compound & space group & system & functional & remark & result \\
\hline
ScNbO4 & I-4m2 & - & PBEsol & - & hole effective mass (harmonic mean over directions) 1.847 m_e \\
LaMnAu$_2$ & P4/mmm & +2% biaxial strain in the (001) plane & PBEsol & - & lattice strain perpendicular to the (001) planes -2.116 % \\
MgCdW2O8 & P2 & - & CHGNet 0.3.0 (machine-learned potential) & - & minimum optical phonon frequency ω$_{min}$ at the Γ point (imaginary modes negative) 71.18 cm-1 \\
ScYAl$_2$O$_6$ & P-3m1 & - & GLLB-SC & - & computed minimum direct band gap 7.291 eV \\
Cd$_3$SeTe$_2$ & Imm2 & - & PBEsol & - & maximum first-shell Se–neighbour separation r$_{max}$ 2.664 Å \\
SrHgPBr & Pmm2 & +1% uniaxial strain along [010] & PBE+D3(BJ) & - & maximum first-shell Br–neighbour separation r$_{max}$ 3.177 Å; average lateral strain 0.011 % \\
Zn6HgTe7 & R3m & - & LDA & - & electron band mass 0.06 m_e \\
BaSnCSe & R3m & at 2 GPa & r2SCAN & - & computed band-gap energy 0.00 eV \\
Ge2HfSiO6 & P4/mmm & on the lattice of Ge2HfTiO6 & PBE & - & computed band-gap energy 0.63 eV \\
CuNbO$_3$ & R-3c & +2% biaxial strain in the (0001) plane & PBE & doubtful & mean in-plane normal stress in the tension-positive convention 5.737 GPa \\
PtNiSi2 & Pmc21 & at 5 GPa & PBE & - & computed band-gap energy 0.00 eV \\
VMnFe$_4$ & P-6m2 & +3% biaxial strain in the (0001) plane & MACE-MPA-0 (machine-learned potential) & - & energy relative to the unstrained structure 17.41 meV atom⁻¹; mean in-plane normal stress in the tension-positive convention 7.396 GPa \\